Calculated properties

With r2SCAN with spin–orbit coupling, we obtain for holes in CaSeO4·2H2O (C2/c) (remark: The holes are so heavy that they may hop rather than move in bands, which the calculation assumes) a Seebeck coefficient at 300 K (doping 1e+18 per cm³) of 778 μV/K, a Seebeck coefficient at 300 K (doping 1e+19 per cm³) of 580 μV/K, a Seebeck coefficient at 300 K (doping 1e+20 per cm³) of 381 μV/K and a Seebeck coefficient at 300 K (doping 1e+21 per cm³) of 180 μV/K.